Computed values

Crystal, Case, Method, Remark, ¹¹⁵In Fermi contact hyperfine coupling [MHz], Weakest principal hyperfine coupling to the indium-115 nucleus [MHz], ¹¹⁵In HFCC (intermediate-magnitude principal component) [MHz], Principal ¹¹⁵In hyperfine coupling constant of greatest magnitude [MHz]
low-density a-InGaZnO4 (ρ = 4.75 g/cm³), "In atom (neighbours O at 2.05, 2.06, 2.12, 2.19 and 2.32 Å; nearest metal Ga at 3.19 Å; 4.32 Å from the defect) at an O vacancy (charge +1; the missing O was bonded to 1 In and 2 Ga; nearest metals In at 1.8 Å, Ga at 1.8 Å, Ga at 2.8 Å, Ga at 3.2 Å and Zn at 3.6 Å)", r²SCAN, not checked against measurements; a learned potential made the glass; this method's Ga and In couplings were 30 to 70% too small in two measured radicals; the isotropic part lacks core polarization; this form is never the stable one in HSE06, 111, 108, 108, 117
amorphous indium zinc oxide with an atomic In:Zn ratio of 5:1, "In atom (neighbours O at 2.05, 2.07, 2.16, 2.17 and 2.22 Å; nearest metal Zn at 2.91 Å; 4.12 Å from the defect) at interstitial H (charge 0; as H on metal; nearest metals Zn at 1.7 Å, In at 2.1 Å, In at 3.0 Å, In at 3.1 Å and In at 3.2 Å)", r²SCAN, a learned potential made the glass; the structure isn't a minimum in HSE06; this method's Ga and In couplings were 30 to 70% too small in two measured radicals; the isotropic part lacks core polarization; this form is never the stable one in HSE06, -44.1, -42.0, -44.7, -45.6
a-InGaZnO (In:Ga:Zn = 3:1:1), "In atom (neighbours O at 2.03, 2.03, 2.07 and 2.29 Å; nearest metal Ga at 3.23 Å; 2.6 Å from the defect) at an O vacancy (charge +1; the missing O was bonded to 2 In and 1 Ga; nearest metals Ga at 1.9 Å, In at 2.2 Å, In at 2.6 Å, In at 3.5 Å and In at 3.7 Å)", LAK on r2SCAN geometries, not checked against measurements; a learned potential made the glass; it may ionize in a larger cell; the isotropic part lacks core polarization; this form is never the stable one in HSE06, 183, 182, 182, 185
amorphous In-Ga-Zn oxide (In:Ga:Zn = 3:2:1), "In atom (neighbours O at 2.15, 2.15, 2.15 and 2.31 Å; H at 2.19 Å; nearest metal Ga at 2.89 Å; 1.83 Å from the defect) at an O vacancy holding one H (charge 0; as H on metal; the missing O was bonded to 1 In, 2 Ga and 1 Zn; nearest metals In at 1.8 Å, Ga at 2.0 Å, Zn at 2.2 Å, Ga at 2.5 Å and Ga at 3.5 Å)", r²SCAN, not checked against measurements; a learned potential made the glass; it may ionize in a larger cell; this method's Ga and In couplings were 30 to 70% too small in two measured radicals; the isotropic part lacks core polarization; this form is never the stable one in HSE06, 1286, 1239, 1245, 1373